First-principles data

Crystal; Case; Theory; Remark; Result
ordinary-density a-SiO₂ constructed with a bond-switching algorithm; reaction Si-O + HF → Si-F + H-O of one molecule with one Si-O bond, one typical bond, r = 1.63 Å, θ(Si–O–Si) = 130°, nearest neighbors of attacked Si: 4 O, of leaving O: 2 Si; PBE0-D3(BJ) on r2SCAN+rVV10 geometries; "barely checked against measurements; the glass is a bond-switching model; probably about 0.2 eV too low, to judge by coupled cluster on molecules"; "transition state energy E_TS (referenced to the free gas and pristine glass) 1.18 eV; transition-state energy above the molecule's lowest state beside the bond 1.57 eV"
unsupported 8-cation-layer (101) slab cleaved from ferroelectric o-ZrO₂ (Pca21); P along [001], double-sided H₂O adsorption (3 per face) with 1 H⁺ removed at P+ and re-adsorbed at P−, all per 37 Å² cell; r2SCAN+rVV10; not checked against measurements; "mean metal–ligand bond distance ⟨d⟩ in metal layer 1 numbered from the positive polar face 2.113 Å; mean metal–ligand bond distance ⟨d⟩ in metal layer 2 numbered from the positive polar face 2.177 Å; mean metal–ligand bond distance ⟨d⟩ in metal layer 3 numbered from the positive polar face 2.149 Å; mean metal–ligand bond distance ⟨d⟩ in metal layer 4 numbered from the positive polar face 2.150 Å; mean metal–ligand bond distance ⟨d⟩ in metal layer 5 numbered from the positive polar face 2.149 Å; mean metal–ligand bond distance ⟨d⟩ in metal layer 6 numbered from the positive polar face 2.149 Å"
interstitial H in amorphous InGaZnO4; mean over sites; HSE06 (relaxed in HSE06); "a learned potential made the glass; not checked against measurements; the RPA puts such levels lower in energy; some of its traps are shallow in r2SCAN, and may ionise in a larger cell"; "(+/-) charge transition level below the CBM -0.66 eV; E_C − ε(+1/-1) after any downhill hop in each charge state -0.67 eV"
CH₂CH_ads → C₂H₂_ads + H_ads on silicon-terminated NiSi₂(111); -; RPBE//rev-vdW-DF2; -; activation energy from the adsorbed reactant 1.61 eV
perovskite SrTiO3 with 1 Mg for Ti and 2 Ta for Ti in 4 formula units; lowest arrangement found, stress-free, space group P1, pseudocubic axes a ≤ b ≤ c; GGA-PBEsol; not checked against measurements; "length of lattice vector a 3.951 Å; lattice parameter b 3.956 Å; unit cell parameter c 3.969 Å; cell volume per formula unit 62.02 Å3; average bond angle at anions shared by neighboring octahedra 165.0 degrees; max(abs(α − 90°), abs(β − 90°), abs(γ − 90°)) 0.2 degrees"
Cl on O's site in amorphous In-Ga-Zn oxide (In:Ga:Zn = 5:1:3); at an O site originally bonded to Ga at 1.88 Å, In at 2.16 Å, In at 2.18 Å, In at 2.23 Å; HISS; "a learned potential made the glass; not checked against measurements; one site in one model"; (+/-) charge transition level below the CBM -0.56 eV
a shorted capacitor of polar (Pca21) Hf0.5Zr0.5O2 (001) between RhAl(110) electrodes; 8 cation planes thick, ordered alloy, CsCl-type RhAl strained to fit the film, abrupt single-domain model, polarization counted from cubic fluorite, polarized from bottom to top, with one O vacancy in the outermost layer at the top interface, one per 79 Å², neutral cell; LDA on r2SCAN+rVV10 geometries; not checked against measurements; uncorrected vacancy formation energy referenced to O₂ at 0 K 4.40 eV
monoclinic gallium(III) oxide; C_O-Ge_Ga pair, charge -1, at a 4-fold site of O and a 4-fold site of Ga, Cs symmetry, local vibrational mode: the only one, mainly a stretch of Ge-C; r²SCAN; its lab check passed, but had no case like this; "wave number within the harmonic approximation 955 cm⁻¹; vibrational frequency in the harmonic approximation with the defect's C labelled as ¹³C rather than ¹²C 921 cm⁻¹"